First-principles data

According to ωB97M-V with measured sublimation enthalpies and rev-vdW-DF2's formation energy of the solid, the reaction Ru(EtCp)2(g) + Al(C2H5)3(g) → RuAl(s) + 2 cyclo[C(CHCH3)CHCHCHCH](g) + 3/2 C2H4(g) + 3/2 C2H6(g) + H2(g) (remark: this method missed its lab check) has a Δ_rH(298 K) of 1.59 eV.

According to ωB97M-V//ωB97X-D3(BJ), the gas-phase dissociative ionization e⁻ + GaMe(AsH3) → Ga(AsH3) + CH3⁺ + 2 e⁻ (remark: not checked against measurements) has an E_th (thermochemical, 0 K) of 12.40 eV.

At the r2SCAN+rVV10 level, a rocksalt (RS) Al0.75Sc0.25N supercell with substitutional doping of 8.33 Hf per 100 cations and 8.33 C per 100 anions (fully relaxed Al32Sc12Hf4C4N44 supercell, one special quasi-random structure) (remark: not checked against measurements) shows an a-axis length of 4.241 Å.

According to r2SCAN+rVV10, a freestanding polar orthorhombic (Pmn2_1) HfO2 (110) slab with 5 cation layers (Miller indices referred to a 3.4 × 5.1 × 3.8 Å cell, under -1.5% biaxial strain, clean surfaces) (remark: not checked against measurements; the k-mesh can miss a band edge) has a bulk-referenced electron affinity (average of the two surfaces) of 2.94 eV.

At the HSE06 on r2SCAN geometries level, Bi-doped SiGe (F-43m, 3.7×10²⁰ cm⁻³, 1.56% of Ge sites substituted) (ordered alloy supercell, periodic charge-neutral doping, pristine r2SCAN lattice constants, SOC not included) (remark: not checked against measurements) shows an E_F relative to the CB edge (undoped host, rigid bands, equal number of added electrons) of 0.155 eV and a rigid-band density of states at the Fermi level of the undoped host at the same electron concentration of 3.6e+21 per eV per cm³.

According to ωB97X-D3(BJ), the insertion reaction NbF5 + SiF2 → Nb(SiF3)F4 in the gas phase has a Nb···F separation in the product after cleavage of this bond of 3.47 Å, a Mayer bond order of the broken Nb-F bond in the product of 0.02, a r(Nb–Si) for the bond formed in the product of 2.61 Å, a product Mayer bond order for the newly created Nb–Si bond of 0.93, a r(Si–F) for the bond formed in the product of 1.59 Å and a product Mayer bond order for the newly created Si–F bond of 1.17.

According to r2SCAN+rVV10//rev-vdW-DF2, the reaction CO2* → CO* + O* on Mo(321) (remark: not checked against measurements) has a reaction energy with each species adsorbed separately of -1.28 eV.

At the ωB97M(2)//PBE0-D3(BJ) level, the gas-phase reaction Pd(iPr-amd)2 → Pd(iPr-amd) + iPr-amd (iPr-amd: N,N'-diisopropylacetamidinato) (remark: not checked against measurements) shows a bond dissociation energy at 298 K (as an enthalpy) of 340.4 kJ/mol.

According to PBE0-D3(BJ)//ωB97X-D3(BJ), the gas-phase ion-pair formation e⁻ + SiMe3(dmp) → SiMe2(dmp)⁺ + CH3⁻ + e⁻ (dmp: 3-dimethylaminopropyl) (remark: not checked against measurements) has an E_th (thermochemical, 0 K) of 7.51 eV.

At the r2SCAN level, an Y atom occupying a Si lattice site in 4H-CSi (most favourable atomic arrangement for each defect charge) (remark: the spin is unsure; not checked against measurements) shows a ΔV_rel (q = +1, E_F = E_V) of 13.9 Å^3, a V_rel (q = +1, E_F = CBM) of 14.2 Å^3, a dΔE_f/dε for (001) in-plane biaxial strain (positive in tension), q = +1, ε_F = 0 at the VBM of -434 meV/%, a minimum ∂E_form/∂ε over orientations, uniaxial tension along [100] with lateral relaxation, charge state +1, Fermi level at E_v of -176 meV/% and a formation energy change per unit tensile strain under [100] uniaxial stress, highest value over orientations, q = +1, E_F at the valence band maximum of -172 meV/%.

At the PBE0-D3(BJ)//ωB97X-D3(BJ) level, the RuOF + O⁺ + 2e⁻ channel in the electron ionization of gas-phase RuO2F (remark: not checked against measurements; a ground state's spin is unsure) shows an E_th (thermochemical, 0 K) of 18.44 eV.

At the r2SCAN+rVV10 level, a C atom (in CH3; bonded to 3 H, and to 3 W of the surface; one of 2 alike) of reacted HfCp2Me2 (split into C10H10Hf (on W) and 2 × CH3 (on W)) on pristine W(110) (surface concentration Γ = 0.88 nm⁻²) (remark: other products may be lower) shows a smallest bonded C–H distance of 1.10 Å, a longest C–H bond length of 1.17 Å, a min. C-W bond length (to surface) of 2.24 Å, a length of the longest bond from carbon to surface tungsten of 2.46 Å and a height above the topmost non-hydrogen atom of the adsorbate-free surface of 1.7 Å.

According to optB88-vdW//r2SCAN+rVV10, tetraisopropoxohafnium adsorbed on a full inhibitor layer of aniline (bound by aniline → C6H6N* + ½ H2; 1.9 per nm²) on bare Ru(0001) surface (1.57 nm² supercell) (remark: not checked against measurements) has a molecular E_ads, negative for exothermic adsorption of -2.01 eV.

According to r2SCAN, an O atom (bonded to 1 In and 2 Ga; to 2 In and 2 Ga without the defect; 2.81 Å from the defect) at an O vacancy holding one H (charge +1; as H on metal; the missing O was bonded to 2 In and 1 Ga; nearest metals Ga at 1.7 Å, In at 2.1 Å, In at 2.8 Å, Ga at 3.1 Å and Ga at 3.2 Å) in amorphous InGaO_x (In/Ga = 1/1) (remark: not checked against measurements; a learned potential made the glass; without the cell's charged background, about 0.2 eV higher per unit of positive charge; with the core hole its sign may differ) has an O 1s binding energy shift in the initial-state approximation, relative to the O mean in the pristine film of 0.71 eV and an initial-state ΔBE(O 1s) vs. the same atom without the defect of 0.17 eV.

According to HSE06 on r2SCAN geometries, an O atom (bonded to 3 In; 3.71 Å from the defect) at interstitial H (charge -1; as a hydroxyl; nearest metals In at 2.6 Å, In at 2.7 Å, In at 2.8 Å, In at 2.9 Å and In at 3.0 Å) in a-In2O3 (remark: such values missed their lab check; a learned potential made the glass; metals trap two of the electrons, and in HSE06 such forms are almost never as stable as charge +1; includes a lasting rearrangement of the glass) has an oxygen-17 quadrupolar coupling C_Q of -4.57 MHz.

At the harmonic transition-state theory on RPBE//rev-vdW-DF2 level, loss of one O atom from adsorbed OSiO to the surface, forming SiO* and O*, on Si-terminated WSi2(112) in the tetragonal phase (remark: the surface itself rearranges) shows a log10 of the forward rate coefficient in s⁻¹ at 200 °C of 2.6, a log10 of the forward rate coefficient in s⁻¹ at 300 °C of 4.5, a log10 of the forward rate coefficient in s⁻¹ at 400 °C of 5.7 and a log10 k_b (s⁻¹ per site, unit coverages) at 300 °C of 10.6.

According to scalar-relativistic ωB97M-V, an isolated neutral Na–Ge atom pair (lowest state identified, spin-unrestricted SCF) (remark: unlike r2SCAN's) has a number of excess majority-spin electrons at a distance of 1.3 Å of 1 and a number of excess majority-spin electrons at a distance of 1.4 Å of 1.

At the r2SCAN+rVV10 level, wurtzite GaN alloyed with Ca and Si at 16.7% and 16.7% of the cation sites, respectively (fully relaxed Ga32Ca8Si8N48 supercell, one special quasi-random structure) shows a V per cation of 23.56 Å^3, a c/a ratio of 1.610 and a mean dimensionless internal parameter, u of 0.3804.

At the r2SCAN+rVV10 level, Zn/Sb co-substituted rutile TiO2 (1 Zn and 2 Sb per 8 f.u., each replacing one Ti) (zero-stress geometry, most favorable configuration found, SG Imm2, directions from the ideal rutile cell, a ≤ b) (remark: not checked against measurements; undoped rutile TiO2 comes out much too soft; includes local shifts around the defects) shows a mean polar displacement Δ_Ti along a of 0.000 Å, an average polar shift of Ti in the b direction of 0.000 Å and a c component of the average Ti polar displacement of 0.033 Å.

According to LAK + Boltzmann transport, D022 Al3Hf(112) with one adsorbed F atom per cell (in-plane cell area 116 Å²) (remark: the same calculation in r2SCAN missed its lab check on pure metals) has a fraction of drift momentum lost in surface scattering, 1 - p (0 if specular) of 0.864, a surface-scattering contribution to the resistivity–thickness product per surface, thick-film limit, averaged over current directions of 22.83 μΩ cm nm, a (ρ_film − ρ_0)·t/2 for a thick film with two identical surfaces, j ∥ [11-1] of 27.26 μΩ cm nm, a (ρ_film − ρ_0)·t/2 for a thick film with two identical surfaces, j ∥ [1-10] of 18.41 μΩ cm nm, a defect cross-section for diffuse scattering of 17.0 Å² and a ρt (defective) − ρt (clean), scaled to an areal defect density of 1 nm⁻² of 4.49 μΩ cm nm.

According to HSE06-D3//r2SCAN+rVV10, acetic acid adsorbed on Si0.5Ge0.5(100), with OH on each dimer's Si and H on its Ge, on alternate sides of the row (coverage 0.82 per nm², reacted: 1 of its O on 1 Si, 1 of its C on 1 Ge, inserted into a surface bond, and in the surface 1 Ge-Si bond opened) (remark: not checked against measurements; one random arrangement of the alloy; other products may be lower) has a reactive adsorption energy relative to the gas-phase molecule (negative = exothermic) of -0.99 eV.

At the r2SCAN level, an O atom (neighbours Zn at 1.82 Å (which has 3 O), Ga at 1.88 Å (4 O), Zn at 1.90 Å (4 O); 2.99 Å from the defect) at an O vacancy (charge 0; the missing O was bonded to 2 Ga and 1 Zn; nearest metals Ga at 1.6 Å, Ga at 1.7 Å, Zn at 2.6 Å, Ga at 3.3 Å and Zn at 3.5 Å) in underdense amorphous InGaZnO4 of density 5.24 g/cm³ (remark: such values missed their lab check; a learned potential made the glass) shows an oxygen-17 quadrupolar coupling C_Q of 5.61 MHz and an electric field gradient asymmetry parameter of 0.34.

According to HSE06, a H atom occupying an O lattice site in A-La2O3 (Wyckoff site 1a, neighbours La: 6, O: 6, mean distance 2.94 Å, each chemical potential equal to the energy per atom of the pure element) (remark: not checked against measurements) has a ΔE_f(q = 0) with the Fermi energy at the VBM of 5.59 eV.

At the r2SCAN level, the O interstitial in GaN (at the lowest point of the migration energy curve) (remark: a rival form or path lies close; not checked against measurements) shows a P_min (q = 0), lowest principal value of the elastic dipole tensor P_ij (P > 0 for expansion) of 6.8 eV, an intermediate eigenvalue of the elastic dipole tensor in charge state 0 (positive for lattice expansion) of 12.3 eV and a P_1 in the 0 charge state (elastic dipole principal values ordered P_1 ≥ P_2 ≥ P_3, positive for dilatation of the crystal) of 19.3 eV.

At the ωB97M(2)//PBE0-D3(BJ) level, the gas-phase reaction [HfPh4]2 → 2 HfPh4 (remark: not checked against measurements) shows an enthalpy of dissociation at 298 K of 117.1 kJ/mol.

At the PBE0-D3(BJ)//ωB97X-D3(BJ) level, the gas-phase dissociative ionization e⁻ + GeCl2(SMe2) → GeCl2⁺ + Me2S + 2 e⁻ (remark: not checked against measurements) shows an E_th (thermochemical, 0 K) of 10.92 eV.

According to PBEsol on r2SCAN geometries, the intrinsic stacking fault on (111) in a random fcc Cu0.917Ga0.083 alloy (without segregation) (remark: the same calculation in r2SCAN missed its lab check) has a stacking fault energy of 1.5 mJ/m².

According to PBE0-D3(BJ)//ωB97X-D3(BJ), the gas-phase dissociative ionization e⁻ + Ti(NMe2)2(OH)2 → Ti(NMe2)2(OH)⁺ + OH + 2 e⁻ (remark: not checked against measurements) has an E_th (thermochemical, 0 K) of 10.68 eV.

According to HSE06 ΔSCF on r2SCAN+rVV10 geometries, a C atom (bonded to 3 H and O; one of 4 alike) of intact adsorbed Ti(OMe)4 on amorphous SiO2 with a surface OH density of 4.1 nm⁻² (surface concentration Γ = 0.69 nm⁻²) (remark: its lab check passed, but had no case like this; one small patch, and a learned potential made the glass; the surface is metastable, as it has a lower form) has a C 1s BE (vs. E_vac of the adsorbate-free surface, one-point calibration to experiment) of 292.17 eV.

According to LAK on r2SCAN geometries, an O atom (neighbours Ga at 1.91 Å (which has 4 O), Ga at 1.91 Å (4 O), Ga at 1.94 Å (5 O); 2.4 Å from the defect) at an O vacancy holding two H (charge +1; as two H on metals; the missing O was bonded to 1 In and 2 Ga; nearest metals Ga at 1.8 Å, In at 2.4 Å, In at 3.1 Å, Ga at 3.3 Å and Ga at 3.4 Å) in amorphous InGaO_x (In/Ga = 1/2) (remark: a learned potential made the glass; this form is never the stable one in HSE06) has a s-channel spin population in the atom's projector augmented-wave sphere of 0.003 electrons and a p-orbital spin population in the atom's PAW sphere of 0.034 electrons.

According to HSE06, a Ti atom occupying a Cd lattice site in wurtzite CdS has a nearest-neighbour Ti–S distance, charge state +2 of 2.28 Å, a displacement of Ti from the lattice site in charge state +2 of 0.01 Å, a nearest-neighbour Ti–S distance, charge state +1 of 2.39 Å, a displacement of Ti from the lattice site in charge state +1 of 0.01 Å, a nearest-neighbour Ti–S distance, charge state 0 of 2.48 Å and a displacement of Ti from the lattice site in charge state 0 of 0.02 Å.

At the r2SCAN-D4//ωB97X-D3(BJ) level, the gas-phase dissociative electron attachment e⁻ + IrH(PF3) → Ir(PF3)⁻ + H (remark: not checked against measurements; a ground state's spin is unsure) shows an E_th (thermochemical, 0 K) of 1.57 eV.